DFT results

[HSE] triclinic Ca₁₁Pb₂Ge₁₇O₄₈ (space group P1): density = 5.09 g/cm³
[r²SCAN] triclinic Li₄Sr₄Ga₃AlN₈ (space group P1̄): density = 4.65 g/cm³, energy above competing phases = 28 meV/atom, cohesive energy = 4.01 eV/atom